V₂TiSi [F-43m] by r²SCAN → net magnetization 0.00 μB per atom
ZnPd₄Co₄ [I4/mmm] by r²SCAN (remark: the magnetic order is undecided) → net magnetization 0.00 μB per atom
PdCo₃Sb₄ [P6₃/mmc] by r²SCAN → net magnetization 0.00 μB per atom
InMo₂Ti [P4/nmm] by r²SCAN → net magnetization 0.00 μB per atom
Ca2FeGeO6 [P21/c] by r²SCAN → net magnetization 0.00 μB per atom
AgMn₈La₂₀C₁₂Sb₇ [Fm-3m] by GGA-PBEsol (remark: the magnetic order is undecided) → net magnetization 0.08 μB per atom
PtPbO₂ [Imma] by r²SCAN → net magnetization 0.00 μB per atom
Mg₂SeBr₂ [R-3m] by r2SCAN+rVV10 → net magnetization 0.00 μB per atom
MoMgBaO₅ [P-1] by r²SCAN → net magnetization 0.00 μB per atom
NbRbO₃ [R3m] by r²SCAN → net magnetization 0.00 μB per atom
GeTaSe4 [P-6m2] by r2SCAN+rVV10 (remark: the magnetic order is undecided) → net magnetization 0.00 μB per atom
RuCo₂Sb₄ [C2/m] by r2SCAN+rVV10 → net magnetization 0.00 μB per atom
V₃Nb₈N₁₂ [P-31m] by r²SCAN → net magnetization 0.00 μB per atom
FeGeSi [P4/nmm] by r²SCAN → net magnetization 0.00 μB per atom
Ga₂ZnO₂ [P2₁/c] by r²SCAN → net magnetization 0.00 μB per atom
ScSb3Te6 [Pm] by r2SCAN+rVV10 → net magnetization 0.00 μB per atom
BiCu [R-3m] by optB86b-vdW → net magnetization 0.00 μB per atom
SiSeF₈ [P1] by r2SCAN+rVV10 → net magnetization 0.00 μB per atom
Mo₂Ba₃O₅Cl₂ [I4/mmm] by HSE06 → net magnetization 0.00 μB per atom
CuNi₂C₂ [P-3m1] by r²SCAN (remark: the magnetic order is undecided) → net magnetization 0.28 μB per atom
IrSnS₄ [C2/m] by r2SCAN+rVV10 → net magnetization 0.00 μB per atom
CoTl₂F₆ [F-43m] by r²SCAN → net magnetization 0.00 μB per atom
YBC [Cmcm] by r²SCAN → net magnetization 0.00 μB per atom
Al₂YO₃N [Cmcm] by r²SCAN → net magnetization 0.00 μB per atom
Cu₉Ge [P-1] by r²SCAN → net magnetization 0.00 μB per atom
IrSc₂O₅ [P2/m] by r²SCAN → net magnetization 0.00 μB per atom
Pt3AgO [C2/m] by r²SCAN (remark: the magnetic order is undecided) → net magnetization 0.01 μB per atom
Sc3MgH6 [R-3m] by r²SCAN → net magnetization 0.00 μB per atom
CrAu₂PtO₆ [P2₁/c] by r2SCAN+U (remark: the magnetic order is undecided) → net magnetization 0.23 μB per atom
Sn₃Cu₂SiN₄ [R-3m] by r2SCAN+rVV10 → net magnetization 0.00 μB per atom
Mo₂ThInN₅ [P2₁/m] by r2SCAN+rVV10 → net magnetization 0.00 μB per atom
GaAu₃ZnSe₄ [P2/m] by r2SCAN+rVV10 (remark: the magnetic order is undecided) → net magnetization 0.02 μB per atom